Computed values

Task: estimate the r²SCAN result for the point defect Cr_{Ta} in Ta2O5 (space group Pmmn, #59) (Cr doping level: 25%).
Answer: net spin magnetisation per cell 1 μ_B